First-principles data

orthorhombic zinc monoarsenide, (001) face, terminated by Zn over As, from the bulk band edges; HSE; ionization potential (IP) 4.82 eV
KMnF4·H2O (C2/c, monoclinic), (10-1) face, terminated by H over HO, from the bulk band edges; HSE; ionization potential (IP) 7.35 eV
Ag2AlBO4 (I-4), (101) surface, ending in Ag over O, from the bulk band edges; r²SCAN; ionization potential (IP) 5.27 eV
Al2TeSe4 (I4/m, tetragonal), (110) face, terminated by half a plane of Te over Se, from the bulk band edges; r2SCAN+rVV10; ionization potential (IP) 5.35 eV
thiospinel CoRh2S4, (100) face, terminated by 2 S over 2 Rh, from the bulk band edges; r²SCAN; ionization potential (IP) 5.79 eV
LaAuOSe (Cmme, orthorhombic), (001) face, terminated by half a plane of Au over Se, from the bulk band edges; HSE; ionization potential (IP) 5.95 eV
HgBeS2 (I-42d), (101) surface, ending in half a plane of S over Hg, from the bulk band edges; HSE; ionization potential (IP) 6.92 eV
SrCd2As2 (P-3m1, trigonal), (10-12) face, terminated by half a plane of Sr over Cd, from the bulk band edges; r2SCAN+rVV10; ionization potential (IP) 3.47 eV
SrCrF4 (I4/mcm, tetragonal), (101) face, terminated by F over Sr, from the bulk band edges; r2SCAN+U; ionization potential (IP) 3.80 eV
Ti2Ru3As2 (R3m, rhombohedral), (10-11) face, terminated by half a plane of As over Ru, Ti, Ru, As and Ru, from the bulk band edges; r²SCAN; ionization potential (IP) 4.09 eV
CuZn2GaTe4 (I-42m, tetragonal), (110) face, terminated by CuGaTe2 over Zn2Te2, from the bulk band edges; HSE; ionization potential (IP) 5.32 eV
thortveitite-type indium disilicate, (010) face, terminated by In over 2 O, from the bulk band edges; HSE; ionization potential (IP) 7.83 eV
Na2AuBi (Cmcm, orthorhombic), (310) face, terminated by Bi over Na, from the bulk band edges; HSE; ionization potential (IP) 3.75 eV
MnV2O6 (C2/c), (010) surface, ending in 2 O over MnV2, from the bulk band edges; HSE; ionization potential (IP) 7.92 eV
LiH2PO3 (Pna21), (100) surface, ending in O over Li, from the bulk band edges; r²SCAN; ionization potential (IP) 7.48 eV
ordered Ge0.3125Si0.6875 (Cm, monoclinic), (112) face, terminated by Ge3Si5 over Ge2Si6, from the bulk band edges; HSE; ionization potential (IP) 5.05 eV
auric oxide (Fdd2, orthorhombic), (111) face, terminated by O over Au, from the bulk band edges; r²SCAN; ionization potential (IP) 7.09 eV
SrCoRuO6 (P312, trigonal), (11-22) face, terminated by half a plane of O over O, half a plane of O and SrCoRu, from the bulk band edges; r2SCAN+U; ionization potential (IP) 6.32 eV
ScAl(BO3)2 (R-3, rhombohedral), (2-1-16) face, terminated by O over B, O, O, O, ScAl and O, from the bulk band edges; r²SCAN; ionization potential (IP) 7.52 eV
terbium disilicate (P-1, triclinic), (001) face, terminated by O over 2 O, from the bulk band edges; r²SCAN (remark: 4f levels left out); ionization potential (IP) 6.59 eV
CaSb2O4 (C2/m, monoclinic), (100) face, terminated by Sb over SbO2, from the bulk band edges; r2SCAN+rVV10; ionization potential (IP) 5.22 eV
Ba2Sn3O8 (C2/m, monoclinic), (110) face, terminated by O over O and Ba, from the bulk band edges; r²SCAN; ionization potential (IP) 5.40 eV
carbon dioxide (P42/mnm, tetragonal), (001) face, terminated by half a plane of CO2 over CO2, from the bulk band edges; r2SCAN+rVV10; ionization potential (IP) 8.63 eV
Cu2ZnSnSe3S (P1, triclinic), (1-10) face, terminated by CuSnSeS over ZnSe, from the bulk band edges; HSE; ionization potential (IP) 5.47 eV
La2TiVN5 (Cmc21, orthorhombic), (100) face, terminated by La2TiVN5 over La2TiVN5, from the bulk band edges; r²SCAN; ionization potential (IP) 3.40 eV
nickel niobate (P42/mnm, tetragonal), (100) face, terminated by 3 O over NiNb2, from the bulk band edges; r2SCAN+U; ionization potential (IP) 8.13 eV
Na2O2·8H2O (C2/c, monoclinic), (10-1) face, terminated by 2 H over H, from the bulk band edges; HSE; ionization potential (IP) 5.80 eV
orthorhombic magnesium tin nitride, (010) face, terminated by MgSnN2 over MgSnN2, pattern: 1 of 2 that end so, from the bulk band edges; HSE; ionization potential (IP) 6.03 eV
orthorhombic distrontium silicide, (101) face, terminated by Sr over Si, from the bulk band edges; HSE; ionization potential (IP) 2.79 eV
Ba3Fe2PtO9 (P63mc, hexagonal), (10-10) face, terminated by half a plane of Ba2Fe2 over O, from the bulk band edges; HSE; ionization potential (IP) 4.50 eV
Ba4PtTi2O10 (Cmce), (001) surface, ending in half a plane of O over TiO2, from the bulk band edges; HSE; ionization potential (IP) 6.18 eV
Cu2ZnGeSe2S2 (Fmm2, orthorhombic), (010) face, terminated by Cu2Se2 over ZnGeS2, from the bulk band edges; r²SCAN; ionization potential (IP) 5.43 eV